Calculated properties

Crystal  Theory  Remark  Result
a-Ga10Ge11.5As24Se19.6S34.9  a learned potential  -  density (d) 3.709 g/cm³; number density of atoms 37.24 atoms/nm³; average coordination number 2.735
a-As20Sb50S30 (at.%)  r2SCAN+rVV10  a learned potential made the glass  mass per unit volume 5.057 g/cm³; Young's modulus (Y) 28.6 GPa; average coordination number 2.80; mean nearest-neighbour bond distance 2.645 Å; energy of formation ΔE_f -0.0166 eV/atom
a-Ge44Te32Se24  r2SCAN+rVV10  a learned potential made the glass  mass per unit volume 5.144 g/cm³; Young's modulus (Y) 25.9 GPa; average coordination number 2.87; mean nearest-neighbour bond distance 2.606 Å; energy of formation ΔE_f -0.0305 eV/atom
amorphous Ti55Ba45 oxide  r2SCAN+rVV10  a learned potential made the glass  mass per unit volume 4.590 g/cm³; Young's modulus (Y) 62.8 GPa; average coordination number of the cations 6.10; mean nearest-neighbour bond distance 2.380 Å; energy of formation ΔE_f -3.36 eV/atom
non-crystalline La0.5Al0.31Si0.19O1.595  a learned potential  -  density (d) 4.731 g/cm³; number density of atoms 68.03 atoms/nm³; average coordination number of the cations 5.60
amorphous Fe43B30Co17Cr10  r2SCAN  a learned potential made the glass  mass per unit volume 7.201 g/cm³; average coordination number 12.0; mean nearest-neighbour bond distance 2.409 Å; energy of formation ΔE_f 0.0190 eV/atom
a-Ge17Sb20Te36S27  r2SCAN+rVV10  a learned potential made the glass  mass per unit volume 4.788 g/cm³; Young's modulus (Y) 19.5 GPa; average coordination number 2.61; mean nearest-neighbour bond distance 2.597 Å; energy of formation ΔE_f -0.0908 eV/atom
a-Ge19As20S61  a learned potential  -  density (d) 2.772 g/cm³; number density of atoms 34.53 atoms/nm³; average coordination number 2.588